Computed values

ZrKCs₂OBr₅ in I4mm by WC -> theoretical direct band gap 2.764 eV
dimagnesium silicate in Imma by LDA -> theoretical direct band gap 4.045 eV [experimental value: Mg2SiO4 (forsterite, Pnma): optical gap = 7.5 eV (single crystal, onset of absorption, possibly excitonic, band gap may be higher, optical transmission)]
indium orthovanadate in F4̄3m by r2SCANh -> theoretical direct band gap 5.210 eV
sodium bisulfide in I4/m, (001) in-plane biaxial strain of +2.4% by HSE06 -> theoretical direct band gap 3.869 eV
PdRb₂AsP in P2₁/m, (001) in-plane biaxial strain of +2.4% by PBEsol -> theoretical direct band gap 0.995 eV
Bi2S2Se in R-3m, -0.8% uniaxial strain along [1-100] by LDA (VWN) -> theoretical direct band gap 0.671 eV
InAl3P2Sb2 in Cm, -2% biaxial strain in the (001) plane by RS-DDH -> theoretical direct band gap 1.559 eV
PbGeSi₆ in Cm by HISS -> theoretical direct band gap 1.012 eV